When Br1 Cl3 Li1 Na3 (P4/mmm) is calculated with LDA (remark: doubtful: it includes the strain energy of another functional's geometry), the energy of mixing from Li4Cl3Br and Na4Cl3Br in the Pm-3m structure is 20.58 meV/atom.
When Br1 Cl3 Li2 Na2 (P4/mmm) is calculated with r2SCAN+D3(BJ) (remark: doubtful: the cell and its end members may not have kept one structure), the energy of mixing from Li4Cl3Br and Na4Cl3Br in the Pm-3m structure is 26.34 meV/atom.
When Br1 Cl3 Li3 Na1 (Pm-3m) is calculated with PBEsol, the energy of mixing from Li4Cl3Br and Na4Cl3Br in the Pm-3m structure is 20.19 meV/atom, the Poisson's ratio (Hill average) is 0.238, the longitudinal speed of sound in a polycrystal is 4.717 km/s, the transverse speed of sound in a polycrystal is 2.767 km/s and the elastic Debye temperature is 343.5 K.